Simulation summary

Task: estimate the r2SCAN+D3(BJ) result for tantalum incorporated on the vanadium sublattice in monoclinic H2VO3 (#15) (with 12.5% tantalum).
Answer: M_tot per cell 8 μ_B and maximum local spin moment 1.044 μ_B

Q: What does r²SCAN give for a neutral Bi-on-Se antisite (next to 6 Ba) in Ba2Bi2Se5 (P-3m1) (36-atom cell)?
A: The M_tot per cell is 0.908 μ_B.

Task: estimate the TASK result for tungsten incorporated on the hafnium sublattice in OII-hafnium(IV) oxide (1 out of 8).
Answer: M_tot per cell 1.998 μ_B and maximum local spin moment 1.615 μ_B

Q: What does r²SCAN give for gallium incorporated on the iron sublattice in tetragonal IrFeO4 (#109) (1 out of 4)?
A: The M_tot per cell is 4.061 μ_B and the maximum local spin moment is 3.736 μ_B.

Q: What does PBEsol give for a neutral Al-on-V antisite in VCo9Al2 (P4/mmm) (48-atom cell) (remark: doubtful: two programs disagree under PBEsol)?
A: The M_tot per cell is 35.69 μ_B.

Task: estimate the r²SCAN result for iron incorporated on the gallium sublattice in TlSe-type GaInTe2 (#140) (1 out of 8) (remark: doubtful).
Answer: M_tot per cell 5.004 μ_B

Task: estimate the r²SCAN result for a neutral Fe vacancy in K2FeO6I (Fm-3m) (40-atom cell) (remark: not the ground state).
Answer: M_tot per cell 18 μ_B and maximum local spin moment 4.017 μ_B

Task: estimate the N12-SX result for carbon incorporated on the phosphorus sublattice in a sheet of CaPS3 (1 out of 6).
Answer: M_tot per cell 1 μ_B

Q: What does r2SCAN+rVV10 give for Cr substituting for In in chalcopyrite AgInSe2 (I-42d) (1 in 8)?
A: The M_tot per cell is 3 μ_B and the maximum local spin moment is 3.184 μ_B.

Task: estimate the TASK result for a neutral native chlorine interstitial in trigonal VCdCsCl6 (#149) (cell size N_atoms = 27).
Answer: M_tot per cell 5 μ_B and maximum local spin moment 1.970 μ_B

Task: estimate the r2SCAN+rVV10 result for manganese incorporated on the germanium sublattice in scheelite-type zirconium orthogermanate (with 25% manganese).
Answer: M_tot per cell 3 μ_B and maximum local spin moment 2.518 μ_B

Task: estimate the r2SCAN+D3(BJ) result for zirconium incorporated on the zinc sublattice in zincblende zinc monoselenide (1 out of 16).
Answer: M_tot per cell 1.926 μ_B and maximum local spin moment 1.074 μ_B

Task: estimate the r2SCAN+D4 result for bismuth incorporated on the magnesium sublattice (site 2 of 2) in monoclinic ZnMg2S3 (#9) (1 out of 12).
Answer: M_tot per cell 1 μ_B and maximum local spin moment 0.303 μ_B

Task: estimate the r²SCAN result for platinum incorporated on the tellurium sublattice (6-fold site) in rhombohedral Te4O9 (#148) (1 out of 8).
Answer: M_tot per cell 2 μ_B and maximum local spin moment 0.550 μ_B

Task: estimate the r2SCAN+rVV10 result for nitrogen incorporated on the sulfur sublattice (site 3 of 4) in trigonal Sn3TiS8 (#164) (1 out of 24).
Answer: M_tot per cell 1 μ_B and maximum local spin moment 0.589 μ_B

Task: estimate the r2SCAN+rVV10 result for Nb substituting for Sb in rhombohedral Sb2Te3 (R-3m) (1 in 14).
Answer: M_tot per cell 2 μ_B and maximum local spin moment 1.533 μ_B

Task: estimate the r2SCAN+D4 result for a neutral In vacancy (site 2 of 2) in Li2In2SiS6 (Cc) (44-atom cell).
Answer: M_tot per cell 1 μ_B and maximum local spin moment 0.445 μ_B

Q: What does r2SCAN+rVV10 give for a neutral molybdenum-site vacancy (site 2 of 2) in hexagonal Mo3WS8 (#187) (cell size N_atoms = 48) (remark: doubtful)?
A: The M_tot per cell is 1.983 μ_B.

Q: What does r2SCAN+D3(BJ)-ATM give for a neutral K vacancy (next to 3 As, 3 K and 3 Rb) in RbK5As2 (P3m1) (24-atom cell)?
A: The M_tot per cell is 0.999 μ_B and the maximum local spin moment is 0.226 μ_B.

Task: estimate the rVV10 result for bromine incorporated on the selenium sublattice in hexagonal W3Se2Te4 (#187) (1 out of 8) (remark: doubtful).
Answer: M_tot per cell 0.115 μ_B and maximum local spin moment 0.032 μ_B

Task: estimate the r²SCAN result for a neutral oxygen-site vacancy (next to 2 Fe and 1 Zr) in orthorhombic ZrFe2O5 (#63) (cell size N_atoms = 48) (remark: doubtful: the moment doesn't fit the electron count, so bands are partly filled on this k-mesh).
Answer: M_tot per cell 0.857 μ_B and maximum local spin moment 3.972 μ_B

Q: What does SCAN give for a neutral aluminum-site vacancy in tetragonal Al2MgGeN4 (#121) (cell size N_atoms = 40)?
A: The M_tot per cell is 3 μ_B and the maximum local spin moment is 0.474 μ_B.

Q: What does LDA give for a neutral phosphorus-site vacancy in a sheet of AuPS2 (cell size N_atoms = 32)?
A: The M_tot per cell is 0.918 μ_B and the maximum local spin moment is 0.161 μ_B.

Task: estimate the LDA result for Cu substituting for Ni (site 3 of 4) in Fe6PtPdNi4 (P4mm) (12.5% Cu) (remark: doubtful: differences from other cells or methods may come from unequal k-meshes, smearings or other settings).
Answer: M_tot per cell 37.1 μ_B and maximum local spin moment 2.621 μ_B

Task: estimate the BLYP result for a neutral Ca-on-Ti antisite (site 2 of 2) in CaPbTi2O6 (P4mm) (40-atom cell).
Answer: M_tot per cell 0.001 μ_B and maximum local spin moment 0.000 μ_B

Q: What does SCAN+rVV10 give for Mo substituting for Nb in NbOI3 (C2) (1 in 6)?
A: The M_tot per cell is 0.998 μ_B and the maximum local spin moment is 0.814 μ_B.

Task: estimate the HSE06 result for iridium incorporated on the cobalt sublattice in cubic AuCo4Zr (#216) (1 out of 16) (remark: doubtful).
Answer: M_tot per cell 27.56 μ_B

Q: What does GAM give for tellurium incorporated on the bromine sublattice in monoclinic HPbSeBr (#12) (1 out of 6)?
A: The M_tot per cell is 1 μ_B and the maximum local spin moment is 0.237 μ_B.

Q: What does vdW-DF-cx give for neutral carbon on the nitrogen site in monoclinic AgNCO (#11) (cell size N_atoms = 32)?
A: The M_tot per cell is 1 μ_B and the maximum local spin moment is 0.384 μ_B.

Q: What does B1WC give for a neutral rubidium-site vacancy (site 1 of 3) in monoclinic Sn2Cd2Rb3Cs (#6) (cell size N_atoms = 32) (remark: doubtful)?
A: The M_tot per cell is 1 μ_B.

Q: What does PBEsol give for molybdenum incorporated on the hafnium sublattice in tetragonal NiCo3Hf2Si4 (#115) (1 out of 8) (remark: doubtful)?
A: The M_tot per cell is 2.321 μ_B.

Task: estimate the vdW-DF-cx result for vanadium incorporated on the hafnium sublattice in monoclinic HfBa2Te4 (#11) (1 out of 4).
Answer: M_tot per cell 1 μ_B and maximum local spin moment 1.164 μ_B